Calculated properties

According to r2SCAN+SOC, Zr5TiNbBi (Amm2) has a density of electronic states g(E) within roughly 0.4 eV on either side of the Fermi level of 1.046 states/eV per atom.
At the BEEF-vdW level, the manganese chromium selenide Mn₄CrSe₈ (R-3m) shows a density of electronic states g(E) within roughly 0.4 eV on either side of the Fermi level of 0.546 states/eV per atom, a degree of spin polarisation around EF of -19.45 % and a largest on-site spin moment of 3.964 μB.
According to r2SCAN+SOC, a Gd(Nb) center in niobium monoxide (Pm-3m) (1-in-12 replacement) has a density of electronic states g(E) within roughly 0.4 eV on either side of the Fermi level of 0.301 states/eV per atom, a total spin moment ms of the cell of 6.979 μB, a largest on-site spin moment of 6.769 μB and a maximum absolute m_orb over all atomic sites of 0.006 μB.
At the HSE06 level, a Cl(O) center in La₂Y₂Ge₂O (I4/mmm) (1-in-5 replacement) (remark: doubtful: the average over energy may be far from the value at the Fermi level itself, and can even change the other way) shows a density of electronic states g(E) within roughly 0.4 eV on either side of the Fermi level of 0.639 states/eV per atom.
According to PBEsol, a Cu(Ni) center (6-fold site) in manganese nickel selenide MnNi₅Se₈ (I-4m2) (1-in-10 replacement) has a density of electronic states g(E) within roughly 0.4 eV on either side of the Fermi level of 0.632 states/eV per atom, a degree of spin polarisation around EF of -8.56 %, a total spin moment ms of the cell of 1.488 μB and a largest on-site spin moment of 1.706 μB.
At the r2SCAN+SOC level, Hf₈C₄N (R-3m) shows a density of electronic states g(E) within roughly 0.4 eV on either side of the Fermi level of 0.343 states/eV per atom.
At the PBEsol level, Zr substituting for Hf in Hf3VC4 (Pm-3m) (1 in 12) shows a density of electronic states g(E) within roughly 0.4 eV on either side of the Fermi level of 0.354 states/eV per atom.
At the r²SCAN level, intermetallic HfPtAl (P-62c) shows a density of electronic states g(E) within roughly 0.4 eV on either side of the Fermi level of 0.358 states/eV per atom.
According to optB86b-vdW, the tungsten molybdenum nitride WMo₄N₅ (P-6m2) has a density of electronic states g(E) within roughly 0.4 eV on either side of the Fermi level of 0.574 states/eV per atom.
At the PBEsol level, a Si(Ga) center in intermetallic WNi₆Ga (P4/mmm) (1-in-4 replacement) shows a density of electronic states g(E) within roughly 0.4 eV on either side of the Fermi level of 0.754 states/eV per atom.
At the r²SCAN level, SrCa2Mg9 (R-3m) shows a density of electronic states g(E) within roughly 0.4 eV on either side of the Fermi level of 0.560 states/eV per atom.
According to vdW-DF3-opt1, NiAs-type aluminium phosphide has a density of electronic states g(E) within roughly 0.4 eV on either side of the Fermi level of 0.184 states/eV per atom.
At the r²SCAN level, a neutral Va(Ge) center (site 6 of 7) in Ge₁₃C (I-4m2) (28-atom simulation cell) shows a density of electronic states g(E) within roughly 0.4 eV on either side of the Fermi level of 0.203 states/eV per atom.
At the OFR2 level, intermetallic YAlSn₂ (P4/mmm) shows a density of electronic states g(E) within roughly 0.4 eV on either side of the Fermi level of 0.458 states/eV per atom.
According to HISS, a neutral Cu vacancy (next to 4 Au and 8 Cu) in AuCu4 (Immm) (35-atom cell) has a density of electronic states g(E) within roughly 0.4 eV on either side of the Fermi level of 0.215 states/eV per atom.
According to MS1, Nb substituting for Pt in Pt (Fm-3m) (3.7% Nb) has a density of electronic states g(E) within roughly 0.4 eV on either side of the Fermi level of 1.229 states/eV per atom.
At the vdW-DF-cx level, intermetallic ZrCrNi₄ (F-43m) (remark: not the ground state) shows a density of electronic states g(E) within roughly 0.4 eV on either side of the Fermi level of 1.036 states/eV per atom, a degree of spin polarisation around EF of 12.10 % and a largest on-site spin moment of 3.164 μB.
According to r²SCAN, intermetallic Hf₂V₃Rh (R-3m) has a density of electronic states g(E) within roughly 0.4 eV on either side of the Fermi level of 0.788 states/eV per atom.
At the r²SCAN level, intermetallic AuCuIn₂Sn₄ (P2/m) shows a density of electronic states g(E) within roughly 0.4 eV on either side of the Fermi level of 0.417 states/eV per atom.
At the optB88-vdW level, a neutral Al(Mo) center (next to 9 Al and 3 Ni) in intermetallic Mo₂NiAl₉ (P1) (36-atom simulation cell) shows a density of electronic states g(E) within roughly 0.4 eV on either side of the Fermi level of 0.337 states/eV per atom.
At the r2SCAN-L level, the ytterbium nickel phosphide YbNi₄P₂ (P4₂/mnm) shows a density of electronic states g(E) within roughly 0.4 eV on either side of the Fermi level of 0.698 states/eV per atom.
According to PBEsol, a Ta(Nb) center (site 3 of 3) in intermetallic Nb₇Au (P4/mmm) (1-in-28 replacement) has a density of electronic states g(E) within roughly 0.4 eV on either side of the Fermi level of 0.874 states/eV per atom.
At the r2SCAN+SOC level, Sc substituting for Hf in Hf2TiNbSi8 (C222) (1 in 8) shows a density of electronic states g(E) within roughly 0.4 eV on either side of the Fermi level of 0.269 states/eV per atom.
According to LDA, ThSi2-type yttrium disilicide has a density of electronic states g(E) within roughly 0.4 eV on either side of the Fermi level of 0.416 states/eV per atom.